Simulation summary

Formula  Space group  Case  Theory  Remark  Result  experiment
Ge₄SSe₂Te  Pm  isolated sheet, 3 layers  rVV10  doubtful  electron affinity 3.72 eV  -
Co₄Ag₄Cu₃Ru  Cm  -  MACE-MPA-0 (machine-learned potential)  -  volume 14.1 Å³/atom  -
HfTiSnS₆  R3  -  r2SCAN+D3(BJ)  -  formation energy -1.29 eV/atom  -
Mg₆Ir₂Ag  P3̄m1  Al_Mg (next to 4 Ir and 10 Mg), 1 in 24  PET-OMAD-S (machine-learned potential)  -  substitution energy -0.32 eV  -
Ta₂Ni₂GeSi  Pmc2₁  (010) facet, 21.2 Å film  r²SCAN  -  mean distance to the nearest neighbour 2.411 Å; distance between the film's outermost nuclei 20.07 Å; shortest distance between two atoms 2.270 Å  -
InGa₃TeSe₃  Cm  -  r2SCAN+D3(BJ)  -  electron effective mass 0.15 m_e  -
L12 ZrAl₃  Pm3̄m  (111) facet, 9.4 Å film  DFT-LDA  -  work function 4.59 eV  ZrAl3 (phase not stated): work function = 3.31 eV (1400 K, approximate)
MgLa₂SiO₆  I4/m  -  vdW-DF-cx  -  calculated widest gap near the Fermi level 3.442 eV; calculated gap between filled and empty levels 3.442 eV  -
Sn₂PtS₆  -  v_Sn⁰ in a sheet, 27-atom cell, from the pure elements  r2SCAN+rVV10  doubtful: it includes the strain energy of another functional's geometry  formation energy 5.24 eV  -
Sb₆S₄Se₂Te₃  -  isolated sheet  GGA-PBEsol  doubtful  electron affinity 4.42 eV  -
Li4Si2Se3S3  P1  -  DFT-LDA  doubtful  electron effective mass 0.49 m_e  -
MnAl  Pm-3m  Co substituting for Mn, 1 in 16  r²SCAN  -  density of states within about 0.4 eV of the Fermi level 0.512 states/eV per atom; spin polarisation near the Fermi level -35.23 %; net spin moment of the cell 49.27 μB; largest spin moment on one atom 3.425 μB  -
HfNbAg  -  (100) film, about 8 Å thick, with Cu for the outermost Ag  HSE  -  calculated band gap 0.00 eV  -
VTaCSe₂  -  isolated sheet  GAM  -  density of states within about 0.4 eV of the Fermi level 0.297 states/eV per atom  -
HfTiSe₄  Imma  (110) facet, 7.7 Å film  HSE  -  electron affinity 5.07 eV  -
Ti₅NbAl₆  Immm  -  HSEsol  -  density of states within about 0.4 eV of the Fermi level 0.526 states/eV per atom  -